Simulation summary

CN2Pb (Pnma) / r²SCAN+rVV10 and r²SCAN / strongest infrared line 2012 cm-1 / strongest infrared line's intensity 5986 km/mol / total infrared intensity 8513 km/mol / highest polar longitudinal frequency 2164 cm-1
O3Pb2 (P21/c) / DFT-r2SCAN / strongest infrared line 192 cm-1 / strongest infrared line's intensity 594 km/mol / total infrared intensity 4382 km/mol / highest polar longitudinal frequency 541 cm-1
Ca2MoO6Y (P21/c) / r²SCAN+U and HSE06 / strongest infrared line 545 cm-1 / strongest infrared line's intensity 1270 km/mol / total infrared intensity 12136 km/mol / highest polar longitudinal frequency 753 cm-1
AuPSi (R3m) / DFT-r2SCAN / strongest infrared line 477 cm-1 / strongest infrared line's intensity 260 km/mol / total infrared intensity 363 km/mol / highest polar longitudinal frequency 564 cm-1
Ce2N2Se (P-3m1) / DFT-r2SCAN / strongest infrared line 313 cm-1 / strongest infrared line's intensity 6514 km/mol / total infrared intensity 9444 km/mol / highest polar longitudinal frequency 566 cm-1
Ca2In2O5 (Ima2) / DFT-r2SCAN / strongest infrared line 286 cm-1 / strongest infrared line's intensity 1154 km/mol / total infrared intensity 5819 km/mol / highest polar longitudinal frequency 670 cm-1
Bi3O12SbW2 (P1) / DFT-r2SCAN / strongest infrared line 698 cm-1 / strongest infrared line's intensity 3168 km/mol / total infrared intensity 25820 km/mol / highest polar longitudinal frequency 992 cm-1
FeO3Ti (Cc) / r²SCAN+U and HSE06 / strongest infrared line 366 cm-1 / strongest infrared line's intensity 783 km/mol / total infrared intensity 6828 km/mol / highest polar longitudinal frequency 786 cm-1
GeO5Sr3 (P4/ncc) / DFT-r2SCAN / strongest infrared line 255 cm-1 / strongest infrared line's intensity 841 km/mol / total infrared intensity 5032 km/mol / highest polar longitudinal frequency 805 cm-1
CoMg5O6 (C2/m) / r²SCAN+U and HSE06 / strongest infrared line 397 cm-1 / strongest infrared line's intensity 2139 km/mol / total infrared intensity 7174 km/mol / highest polar longitudinal frequency 700 cm-1
orthorhombic GeS (Pnma) / r²SCAN+rVV10 and r²SCAN / strongest infrared line 222 cm-1 / strongest infrared line's intensity 382 km/mol / total infrared intensity 1027 km/mol / highest polar longitudinal frequency 336 cm-1
CaInGaF6 (P312) / DFT-r2SCAN / strongest infrared line 359 cm-1 / strongest infrared line's intensity 730 km/mol / total infrared intensity 2408 km/mol / highest polar longitudinal frequency 513 cm-1
As3Rb2 (Fmmm) / r²SCAN+rVV10 and r²SCAN / strongest infrared line 81 cm-1 / strongest infrared line's intensity 60.8 km/mol / total infrared intensity 236 km/mol / highest polar longitudinal frequency 277 cm-1
BaCu2S4Zr (I222) / DFT-r2SCAN / strongest infrared line 345 cm-1 / strongest infrared line's intensity 590 km/mol / total infrared intensity 2185 km/mol / highest polar longitudinal frequency 388 cm-1
Zn4SeS3 (R3m) / DFT-r2SCAN / strongest infrared line 265 cm-1 / strongest infrared line's intensity 1053 km/mol / total infrared intensity 2003 km/mol / highest polar longitudinal frequency 338 cm-1
B3CdKO6 (C2/c) / DFT-r2SCAN / strongest infrared line 1370 cm-1 / strongest infrared line's intensity 1831 km/mol / total infrared intensity 8039 km/mol / highest polar longitudinal frequency 1540 cm-1